DFT results

anatase (titanium dioxide), aluminum interstitial, in the lowest-energy configuration along its migration path
functional: DFT-HSE06
remark: not checked against measurements
relaxation volume at charge +3, Fermi level at the top of the valence band: 10.4 Å3
Ω_rel for q = +3 with EF at the conduction-band minimum: 9.8 Å3

C36 Zn₂Nb (P6₃/mmc, #194), crystal structure from r2SCAN
functional: DFT-HSE06
average carrier speed at the Fermi level: 4.75 ×10⁵ m/s

amorphous HfO2 with 6.7 OH per nm², reaction O-H* + Hf(MeCp)2Me(OMe) → O-Hf(MeCp)2Me* + MeOH (Hf(MeCp)2Me(OMe) = methoxo(methyl)bis(methylcyclopentadienyl)hafnium) at a full inhibitor layer of aniline (bound by aniline + OH* → C6H6N* + H2O; 4.2 per nm²), 1.19 nm² cell
functional: optB88-vdW//r²SCAN+rVV10
remark: not checked against measurements; a surface atom is drawn up, over an unknown barrier; from a constrained structure, not a true saddle; one patch of a glass that a learned potential made
ETS relative to the separated reactants: 2.44 eV
transition-state energy relative to the adsorbed state: 3.45 eV
transition-state destabilization by the inhibitor (positive if raised), inhibited minus uninhibited surface at their respective best sites: 3.20 eV

(100)-oriented silicon with 10.2 × 10¹⁴ chlorine atoms/cm² added to its bare p(2×2) asymmetric-dimer surface, one impact of a neutral 25 eV Ar atom, incident along the normal, aimed at a point 0.1 Å from the highest Si atom, on a line that passes 1.85 Å from Cl 1.0 Å above the top and 0.10 Å from Si at the top, slab at 0 K
functional: r²SCAN molecular dynamics
remark: one trajectory, not a mean
maximum depth d_max of Ar below the topmost host atom (negative above it): -1.32 Å
r_min(projectile–Cl) over the trajectory: 2.13 Å
r_min(projectile–Si) over the trajectory: 1.59 Å
maximum recoil energy Er,max of Si slab atoms: 5.01 eV
maximum recoil energy Er,max of Cl slab atoms: 3.73 eV